Relaxed structures from a DFT study of Ag on Al's site in InAl3P4 (P-43m)

They can include metastable forms and reference structures, such as a clean host or a free molecule. Learned potentials proposed many of the starting structures, and made any amorphous part.

A periodic cell (18 Al, 6 In and 24 P atoms), relaxed in HSE06:
48
Lattice="-5.5794 -5.5794 5.5794 -5.5794 5.5794 5.5794 -5.5794 0 -11.1589" pbc="T T T"
P -7.033 1.453 -7.03
Al -8.369 -2.789 -5.578
In -5.578 -0.003 -5.582
Al -8.369 2.79 -5.578
P -9.707 -4.127 -4.127
P -7.033 -1.451 -4.125
P -9.707 1.453 -4.127
Al -11.16 -2.79 -2.79
Al -5.581 -2.79 -2.79
Al -8.369 0.002 -2.789
Al -2.79 0.002 -2.789
Al -11.16 2.79 -2.79
Al -5.581 2.79 -2.79
P -7.033 -4.127 -1.451
P -9.704 -1.455 -1.455
P -4.124 -1.455 -1.455
P -12.612 1.453 -1.451
P -7.033 1.453 -1.451
P -9.704 4.125 -1.455
Al -8.369 -2.789 0.001
In -11.158 -0.003 -0.002
In -5.578 -0.003 -0.002
Al -8.369 2.79 0.001
P -9.707 -4.127 1.453
P -12.613 -1.451 1.454
P -7.033 -1.451 1.454
P -1.454 -1.451 1.454
P -9.707 1.453 1.453
P -4.128 1.453 1.453
P -7.033 4.128 1.454
Al -5.581 -2.79 2.79
Al -13.949 0.002 2.79
Al -8.369 0.002 2.79
Al -2.79 0.002 2.79
Al -5.581 2.79 2.79
P -7.033 -4.127 4.129
P -9.704 -1.455 4.124
P -4.124 -1.455 4.124
P -7.033 1.453 4.128
P -4.124 4.125 4.124
Al -8.369 -2.789 5.581
In -11.158 -0.003 5.577
In -5.578 -0.003 5.577
Al -8.369 2.79 5.581
In -5.578 5.577 5.577
P -7.033 -1.451 7.033
P -9.707 1.453 7.032
Al -8.369 0.002 8.369

The host's own cell (InAl3P4), relaxed in HSE06 with the lattice held:
{"group": "P-43m", "cell": {"a": 5.579}, "sites": [["Al", "3c", 0, 0.5, 0.5], ["In", "1a", 0, 0, 0], ["P", "4e", 0.2608, 0.2608, 0.2608]]}

A periodic cell (1 Ag, 17 Al, 6 In and 24 P atoms, charge +1, net moment 1 μB), relaxed in HSE06:
48
Lattice="-5.5794 -5.5794 5.5794 -5.5794 5.5794 5.5794 -5.5794 0 -11.1589" pbc="T T T"
P -7.04 -1.415 -9.677
P -9.702 -1.456 -7.016
P -7.22 1.515 -6.972
Al -8.257 -2.754 -5.65
In -5.547 0.089 -5.643
In -11.181 -5.494 -5.517
In -11.172 -0.072 -5.525
Al -8.476 2.837 -5.498
P -9.526 -4.064 -4.179
P -6.979 -1.418 -4.168
P -9.749 1.422 -4.088
Ag -11.163 -2.889 -2.785
Al -8.322 0.004 -2.825
Al -2.785 -0.011 -2.786
Al -11.155 2.818 -2.788
Al -5.576 2.784 -2.804
Al -13.994 0.006 -2.74
P -6.978 -4.116 -1.453
P -12.56 1.426 -1.486
P -7.034 1.461 -1.469
P -9.691 4.162 -1.476
P -9.563 -1.498 -1.44
P -4.112 -1.461 -1.449
Al -8.286 -2.829 0.041
In -11.137 -0.065 -0.045
In -5.594 -0.01 -0.014
Al -8.37 2.799 -0.018
P -9.69 1.431 1.423
P -9.683 -4.118 1.459
P -12.607 -1.452 1.45
P -7.013 -1.451 1.48
P -4.179 1.461 1.46
P -7.04 4.116 1.458
Al -5.578 -2.794 2.811
Al -13.886 0.025 2.806
Al -8.368 -0.005 2.792
Al -2.85 0.021 2.776
Al -11.124 2.796 2.766
Al -5.616 2.788 2.824
P -7.05 -4.115 4.131
P -9.719 -1.451 4.108
P -7.048 1.424 4.173
P -4.181 4.156 4.172
Al -8.45 -2.831 5.547
In -11.14 -0.008 5.599
Al -8.364 2.802 5.609
P -7.18 -1.499 7.034
P -9.698 1.462 7.058

A periodic cell (1 Ag, 17 Al, 6 In and 24 P atoms, net moment 2 μB), relaxed in HSE06:
48
Lattice="-5.5794 -5.5794 5.5794 -5.5794 5.5794 5.5794 -5.5794 0 -11.1589" pbc="T T T"
P -7.048 -1.438 -9.684
P -9.726 -1.48 -7
P -7.183 1.438 -7.009
Al -8.308 -2.787 -5.597
In -5.567 0.051 -5.638
Al -8.433 2.793 -5.559
In -11.172 -5.527 -5.524
In -11.184 -0.049 -5.529
P -6.992 -1.433 -4.153
P -9.561 -4.139 -4.145
P -9.733 1.438 -4.107
Ag -11.162 -2.817 -2.791
Al -8.313 0.027 -2.818
Al -2.79 -0.006 -2.79
Al -11.16 2.797 -2.79
P -6.997 -4.131 -1.462
P -4.121 -1.46 -1.455
P -9.558 -1.44 -1.456
P -12.589 1.441 -1.473
P -7.011 1.478 -1.467
P -9.693 4.139 -1.474
In -11.138 -0.049 -0.055
Al -8.311 -2.804 0.007
In -5.593 -0.009 -0.007
Al -8.37 2.794 -0.015
P -9.68 -4.125 1.437
P -12.594 -1.478 1.422
P -9.701 1.439 1.427
P -7.028 -1.452 1.477
P -4.164 1.45 1.464
P -7.039 4.12 1.454
Al -11.141 -2.794 2.759
Al -5.602 -2.792 2.819
Al -13.885 -0.019 2.782
Al -8.372 0.006 2.79
Al -2.856 -0.02 2.797
Al -11.141 2.789 2.77
Al -5.603 2.79 2.811
P -7.061 -4.122 4.144
P -9.715 -1.455 4.101
P -7.043 1.44 4.153
P -4.169 4.146 4.153
Al -8.429 -2.801 5.575
In -11.144 -0.009 5.586
Al -8.371 2.796 5.596
P -7.182 -1.438 7.037
P -9.73 1.48 7.049
Al -8.427 0.028 8.396

A periodic cell (1 Ag, 17 Al, 6 In and 24 P atoms, charge -2), relaxed in HSE06:
48
Lattice="-5.5794 -5.5794 5.5794 -5.5794 5.5794 5.5794 -5.5794 0 -11.1589" pbc="T T T"
P -7.038 -1.44 -9.696
Al -8.39 -0.017 -8.311
P -9.723 -1.492 -6.999
P -7.116 1.399 -6.994
Al -8.354 -2.847 -5.565
In -5.635 -0.003 -5.595
Al -8.388 2.732 -5.592
P -9.627 -4.179 -4.163
P -7.038 -1.476 -4.094
P -9.723 1.442 -4.102
Ag -11.164 -2.795 -2.792
Al -5.593 -2.79 -2.767
Al -2.791 0.008 -2.79
Al -11.159 2.786 -2.79
Al -8.361 0.005 -2.748
P -7.051 -4.132 -1.451
P -12.597 1.445 -1.478
P -7.003 1.492 -1.461
P -9.703 4.139 -1.46
P -9.618 -1.411 -1.412
P -4.126 -1.447 -1.444
Al -8.363 -2.744 0.003
In -16.685 -0.003 0.015
In -11.125 -0.02 -0.03
In -5.589 0.01 0.011
Al -8.379 2.799 -0.01
P -9.693 -4.143 1.428
P -12.597 -1.489 1.418
P -7.035 4.135 1.443
P -7.023 -1.446 1.494
P -4.114 1.449 1.453
P -9.717 1.481 1.466
Al -11.142 -2.789 2.745
Al -13.932 -0.018 2.731
Al -5.601 -2.789 2.834
Al -8.372 0.03 2.791
Al -5.571 2.792 2.769
P -9.719 -1.449 4.088
P -7.028 1.484 4.112
P -4.122 4.104 4.096
P -7.047 -4.143 4.152
Al -8.377 -2.745 5.579
In -11.151 0.011 5.567
In -5.613 -0.019 5.602
Al -8.363 2.8 5.592
P -7.121 -1.406 6.987
P -9.737 1.491 7.043
Al -8.377 0.004 8.329

A periodic cell (1 Ag, 17 Al, 6 In and 24 P atoms, charge -1, net moment 1 μB), relaxed in HSE06 with forces of up to 0.10 eV/Å left:
48
Lattice="-5.5794 -5.5794 5.5794 -5.5794 5.5794 5.5794 -5.5794 0 -11.1589" pbc="T T T"
P -7.043 -1.429 -9.682
Al -8.386 0.03 -8.331
P -9.703 -1.47 -7.025
P -7.125 1.452 -6.956
In -11.158 -5.537 -5.551
Al -8.314 -2.803 -5.611
In -5.596 0.028 -5.602
Al -8.427 2.758 -5.552
P -9.597 -4.12 -4.188
P -7.006 -1.461 -4.13
P -9.741 1.424 -4.091
Ag -11.157 -2.792 -2.797
Al -8.364 -0.032 -2.784
Al -2.792 -0.009 -2.793
Al -11.17 2.785 -2.789
Al -5.599 2.785 -2.818
P -12.601 1.419 -1.49
P -7.045 1.459 -1.466
P -9.709 4.144 -1.479
P -7.004 -4.13 -1.443
P -9.591 -1.479 -1.388
P -4.125 -1.458 -1.449
Al -8.317 -2.8 0.042
In -11.151 -0.057 -0.039
In -5.596 -0.002 -0.003
Al -8.386 2.803 -0.02
P -12.634 -1.469 1.442
P -9.712 1.445 1.43
P -4.147 1.453 1.448
P -7.037 4.119 1.446
P -9.698 -4.13 1.461
P -7.018 -1.448 1.495
Al -5.579 -2.793 2.817
Al -13.929 0.023 2.774
Al -8.374 0.018 2.79
Al -11.15 2.783 2.784
Al -5.584 2.797 2.793
P -7.059 -4.125 4.123
P -9.736 -1.454 4.076
P -7.034 1.466 4.128
P -4.15 4.131 4.142
Al -8.423 -2.777 5.545
In -11.139 -0.008 5.584
In -5.609 -0.039 5.595
Al -8.362 2.802 5.595
P -7.137 -1.46 6.952
P -9.71 1.469 7.045
Al -8.382 -0.033 8.336

A periodic cell (1 Ag, 17 Al, 6 In and 24 P atoms, charge +2, net moment 2 μB), relaxed in HSE06 with forces of up to 0.12 eV/Å left:
48
Lattice="-5.5794 -5.5794 5.5794 -5.5794 5.5794 5.5794 -5.5794 0 -11.1589" pbc="T T T"
P -7.041 -1.436 -9.684
P -9.708 -1.452 -7.023
P -7.19 1.49 -6.982
Al -8.282 -2.745 -5.644
In -5.528 0.064 -5.631
In -11.171 -0.058 -5.542
Al -8.458 2.844 -5.514
P -9.569 -4.086 -4.178
P -6.992 -1.425 -4.166
P -9.74 1.423 -4.103
Ag -11.166 -2.806 -2.784
Al -8.321 0.007 -2.832
Al -2.788 -0.017 -2.791
Al -11.159 2.804 -2.79
Al -5.58 2.78 -2.806
P -6.986 -4.111 -1.461
P -4.11 -1.465 -1.454
P -12.579 1.426 -1.478
P -7.034 1.461 -1.465
P -9.695 4.143 -1.477
P -9.562 -1.493 -1.423
In -11.143 -0.047 -0.033
In -5.592 -0.022 -0.025
Al -8.37 2.793 -0.017
Al -8.281 -2.839 0.057
P -12.606 -1.45 1.448
P -9.685 1.431 1.426
P -9.686 -4.122 1.461
P -7.009 -1.445 1.48
P -4.181 1.468 1.461
P -7.047 4.114 1.453
Al -2.844 0.005 2.749
Al -5.577 -2.798 2.803
Al -13.899 0.01 2.819
Al -8.371 -0.011 2.788
Al -11.124 2.792 2.76
Al -5.624 2.789 2.82
P -7.051 -4.119 4.117
P -9.728 -1.448 4.099
P -7.056 1.423 4.162
P -4.177 4.147 4.164
Al -8.461 -2.845 5.521
In -5.627 -5.52 5.619
In -11.147 -0.018 5.598
Al -8.37 2.791 5.6
P -7.19 -1.5 7.011
P -9.704 1.458 7.047
Al -8.422 0.004 8.418

A periodic cell (1 Ag, 17 Al, 6 In and 24 P atoms, charge +2), relaxed in HSE06:
48
Lattice="-5.5794 -5.5794 5.5794 -5.5794 5.5794 5.5794 -5.5794 0 -11.1589" pbc="T T T"
P -7.056 -1.434 -9.672
P -9.726 -1.474 -7.004
P -7.237 1.487 -7.032
In -5.518 0.091 -5.679
Al -8.268 -2.74 -5.626
In -11.221 -5.485 -5.484
In -11.17 -0.081 -5.509
Al -8.472 2.844 -5.53
P -6.968 -1.392 -4.189
P -9.514 -4.085 -4.116
P -9.745 1.433 -4.111
Al -8.288 0.05 -2.863
Ag -11.167 -2.83 -2.786
Al -2.789 -0.014 -2.788
Al -11.159 2.811 -2.79
P -6.955 -4.138 -1.463
P -9.521 -1.481 -1.499
P -4.114 -1.473 -1.467
P -12.575 1.438 -1.469
P -7.029 1.474 -1.473
P -9.68 4.144 -1.488
In -11.15 -0.081 -0.076
Al -8.269 -2.853 0.012
In -5.598 -0.018 -0.034
Al -8.372 2.791 -0.015
P -9.679 -4.114 1.435
P -12.59 -1.473 1.428
P -9.69 1.404 1.411
P -7.022 -1.451 1.454
P -4.209 1.443 1.464
P -7.046 4.111 1.463
Al -11.127 2.79 2.745
Al -11.136 -2.803 2.777
Al -5.603 -2.8 2.8
Al -13.848 -0.018 2.821
Al -8.371 -0.03 2.789
Al -2.891 -0.018 2.754
Al -5.625 2.788 2.835
P -7.06 -4.108 4.145
P -9.715 -1.456 4.123
P -7.056 1.4 4.174
P -4.198 4.183 4.186
Al -8.47 -2.851 5.57
In -11.137 -0.019 5.609
Al -8.369 2.794 5.596
P -7.221 -1.476 7.081
P -9.71 1.476 7.052
Al -8.453 0.051 8.442

A periodic cell (1 Ag, 17 Al, 6 In and 24 P atoms, charge +4), relaxed in HSE06:
48
Lattice="-5.5794 -5.5794 5.5794 -5.5794 5.5794 5.5794 -5.5794 0 -11.1589" pbc="T T T"
P -7.048 -1.447 -9.683
P -7.239 1.484 -7.062
P -9.741 -1.472 -6.992
In -5.5 0.097 -5.677
Al -8.281 -2.727 -5.623
In -11.232 -5.486 -5.489
In -11.18 -0.082 -5.504
Al -8.461 2.851 -5.534
P -6.969 -1.39 -4.197
P -9.518 -4.073 -4.075
P -9.743 1.438 -4.115
Al -8.274 0.05 -2.872
Ag -11.165 -2.79 -2.775
Al -2.784 -0.012 -2.793
Al -11.163 2.798 -2.788
P -6.964 -4.102 -1.48
P -9.495 -1.507 -1.51
P -4.101 -1.467 -1.469
P -12.589 1.439 -1.464
P -7.016 1.49 -1.465
P -9.691 4.129 -1.475
In -11.143 -0.078 -0.079
In -5.597 -0.043 -0.051
Al -8.256 -2.855 0.049
Al -8.36 2.792 -0.008
P -9.679 -4.114 1.447
P -12.584 -1.467 1.416
P -9.673 1.406 1.399
P -7.01 -1.436 1.472
P -4.192 1.48 1.487
P -7.047 4.114 1.469
Al -2.893 -0.062 2.737
Al -11.115 2.791 2.717
Al -11.14 -2.797 2.76
Al -5.601 -2.797 2.812
Al -13.848 -0.057 2.842
Al -8.372 -0.027 2.789
Al -5.638 2.793 2.861
P -7.059 -4.11 4.134
P -9.731 -1.443 4.102
P -7.069 1.401 4.181
P -4.195 4.182 4.195
Al -8.481 -2.852 5.525
In -11.14 -0.038 5.618
Al -8.376 2.783 5.593
P -9.725 1.486 7.049
P -7.244 -1.507 7.085
Al -8.467 0.04 8.446

A periodic cell (1 Ag, 17 Al, 6 In and 24 P atoms, charge +3, net moment 1 μB), relaxed in HSE06:
48
Lattice="-5.5794 -5.5794 5.5794 -5.5794 5.5794 5.5794 -5.5794 0 -11.1589" pbc="T T T"
P -7.051 -1.442 -9.682
P -9.734 -1.471 -6.999
P -7.239 1.487 -7.045
In -5.511 0.092 -5.675
Al -8.274 -2.732 -5.628
In -11.224 -5.487 -5.49
In -11.179 -0.08 -5.507
Al -8.466 2.848 -5.528
P -6.969 -1.397 -4.191
P -9.513 -4.08 -4.101
P -9.746 1.436 -4.113
Al -8.282 0.048 -2.87
Ag -11.165 -2.817 -2.783
Al -2.787 -0.013 -2.793
Al -11.162 2.806 -2.789
P -6.961 -4.113 -1.475
P -9.511 -1.492 -1.503
P -4.108 -1.467 -1.468
P -12.58 1.438 -1.465
P -7.019 1.477 -1.468
P -9.688 4.135 -1.479
In -11.141 -0.078 -0.076
Al -8.269 -2.857 0.031
In -5.595 -0.033 -0.036
Al -8.36 2.794 -0.015
P -9.683 -4.114 1.446
P -12.588 -1.466 1.423
P -9.675 1.41 1.402
P -7.021 -1.446 1.463
P -4.196 1.469 1.478
P -7.043 4.113 1.467
Al -2.89 -0.042 2.743
Al -11.116 2.79 2.73
Al -11.14 -2.797 2.77
Al -5.602 -2.798 2.805
Al -13.85 -0.037 2.836
Al -8.371 -0.025 2.79
Al -5.634 2.79 2.85
P -7.058 -4.111 4.134
P -9.72 -1.45 4.112
P -7.067 1.406 4.181
P -4.195 4.178 4.191
Al -8.469 -2.851 5.545
In -11.143 -0.027 5.607
Al -8.38 2.788 5.599
P -7.231 -1.491 7.083
P -9.723 1.474 7.051
Al -8.459 0.044 8.447
